First-principles data

Calculations on an In atom (bonded to 6 O; 3.59 Å from the defect) at interstitial H (charge -1; as H on metal; nearest metals Zn at 1.6 Å, In at 1.8 Å, Ga at 2.5 Å, Zn at 3.0 Å and In at 3.2 Å) in a-InGaZnO₄ model prepared by cooling at 270 K/ps with r2SCAN meta-GGA (remark: not checked against measurements; a learned potential made the glass; usually not the lowest form at this charge; without the cell's charged background, about 0.2 eV higher per unit of positive charge; with the core hole its sign may differ) yield an In 1s binding energy shift without final-state effects, relative to the In average in the defect-free film of -0.14 eV and an In 1s binding energy shift without final-state effects, relative to the same atom in the absence of the defect of -0.10 eV.